Hf2FeIr2CoGa2 (P-4m2) by WC (remark: doubtful: it includes the strain energy of another functional's geometry) -> E_form -0.61 eV/atom
Ta2W3S9Se (R3m), neutral W vacancy (site 1 of 3), 45-atom cell, from the pure elements by HSE06 hybrid DFT (remark: doubtful: it includes the strain energy of another functional's geometry) -> defect formation energy 6.08 eV
CsCl2 (I4/mmm) by EV93 -> calculated band gap 3.02 eV
Ti3Ni2Pt2Bi4 (C2) by HSE06 hybrid DFT -> calculated band gap 0.69 eV
MgYPt2 intermetallic (P4/mmm), (110)-oriented surface, 4.9 Å slab by DFT (PBEsol) -> average nearest-neighbor distance 2.688 angstrom, distance between the top and bottom atomic planes of the slab 2.592 angstrom, minimum interatomic distance 2.651 angstrom
InGa3Te4 (P63mc), Hg substituting for Ga (site 3 of 3), 1 in 18 by DFT-LDA -> calculated HOMO-LUMO gap 0.000 eV
Al7RhNi6Ag2 (I-42m) by DFT (PBEsol) -> volume 12.9 Å³ per atom
scandium gallium nitride (Sc5Ga2N7) (C2/m), (100)-oriented surface, 9.8 Å slab by TASK -> calculated band gap 1.76 eV
NiAg8 intermetallic (I4/mmm), H_i^0, 27-atom simulation cell, with respect to the elemental phases by rVV10 (remark: doubtful: it includes the strain energy of another functional's geometry) -> defect formation energy 0.35 eV
TlIO3 (R3m), V_I^0, 45-atom supercell by r2SCAN+rVV10 -> net spin magnetisation per cell 1 μ_B, largest local spin magnetic moment μ_spin 0.333 μ_B
Pd4Au3Al intermetallic (I4/mmm) by DFT (PBEsol) -> elastic stiffness constant C33 221.1 GPa, elastic stiffness constant C44 90.48 GPa, ν (Hill average) 0.377, polycrystalline longitudinal sound velocity 4.226 km/s, aggregate shear-wave velocity V_S 1.878 km/s, Debye temperature from elastic constants 254.1 K
indium zirconium fluoride (InZrF5) (Cm) by r2SCAN meta-GGA (remark: doubtful) -> electron band mass 2.73 m₀
platinum silicide (Pt3Si) (Pnma) by PET-OMat-S (machine-learned potential) -> volume 15.2 Å³ per atom
TiNbMo4 intermetallic (Cmmm) by r2SCAN meta-GGA -> calculated band gap 0.00 eV
SnGe5 (P21/m), Ga substituting for Sn, 1 in 8 by r2SCAN+SOC (remark: doubtful: it includes the strain energy of another functional's geometry) -> ΔE_sub -0.19 eV
HgP2 (P63/mmc), (11-20) surface, 6.6 Å film by HSE06 hybrid DFT -> calculated band gap 0.00 eV
tantalum silicide (Ta2Si) (I4/mcm), Ti_Ta, on 1 of 16 sublattice sites by r2SCAN meta-GGA -> ΔE_sub -0.31 eV
VTaO4 (I-4m2) by r2SCAN+D3(BJ) -> density of electronic states g(E) within roughly 0.4 eV on either side of the Fermi level 0.264 states/eV per atom, spin polarisation of the electronic states near the Fermi level 95.92 %, largest local spin magnetic moment μ_spin 1.661 μ_B
barium rhodium palladium antimonide (Ba2Rh3PdSb4) (P-4m2) by r2SCAN meta-GGA -> cell length a 4.726 angstrom, unit-cell edge length c 10.53 angstrom
Sn2Ge3Te5(010) surface (Cm), 8.5 Å slab by HISS -> calculated minimum direct energy gap 1.041 eV
barium bismuth niobium oxide (Ba2BiNbO6) (R3), Nb_i^0, 30-atom supercell by DFT-LDA (remark: doubtful) -> net spin magnetisation per cell 0.111 μ_B, largest local spin magnetic moment μ_spin 0.055 μ_B
WTlOBr4 (C2/m), V_O^0, 28-atom supercell by HSE06 hybrid DFT -> density of electronic states g(E) within roughly 0.4 eV on either side of the Fermi level 0.444 states/eV per atom
Ga3BN2P2 (P3m1), V_B^0, 32-atom supercell by HSE06 hybrid DFT -> density of electronic states g(E) within roughly 0.4 eV on either side of the Fermi level 0.090 states/eV per atom
Ag2TeS2Se(010) surface (Cmc21), 8.4 Å slab by HSE06 hybrid DFT -> average nearest-neighbor distance 2.438 angstrom, distance between the top and bottom atomic planes of the slab 6.574 angstrom, minimum interatomic distance 2.355 angstrom
NbW (Amm2), (110) surface, 8.3 Å film by DFT (PBEsol) -> density of electronic states g(E) within roughly 0.2 eV on either side of the Fermi level 0.887 states/eV per atom
Ti3Co2Cu intermetallic (P-3m1) by EAM (force field) -> elastic stiffness constant C44 31.59 GPa, ν (Hill average) 0.384, polycrystalline longitudinal sound velocity 5.143 km/s, aggregate shear-wave velocity V_S 2.229 km/s, Debye temperature from elastic constants 308.5 K
Hf5Fe4Ga (P4/mmm) by DFT (PBEsol) -> calculated band gap 0.00 eV
WAl intermetallic (Fd-3m) by r2SCAN meta-GGA -> volume 15.1 Å³ per atom
TaW3Se6Te2 (P-6m2), Fe_W (next to 3 Se and 3 Te), on 1 of 9 sublattice sites by r2SCAN meta-GGA (remark: doubtful: it includes the strain energy of another functional's geometry) -> ΔE_sub 1.79 eV
hafnium zirconium titanium sulfide (HfZrTi2S8) (C2/m), free-standing 2D crystal, 1 ML by HSE06+D3 -> E_vac − E_CBM 5.43 eV
lanthanum silver gold silicide (La4AgAu3Si4) (Imm2) by DFT (PBEsol) -> E_form -0.80 eV/atom
rubidium strontium tin telluride (Rb2SrSnTe4) (I-42m), (001)-oriented surface, 15.9 Å slab by r2SCAN+SOC (remark: doubtful: it includes the strain energy of another functional's geometry) -> E_surf 0.46 J m⁻²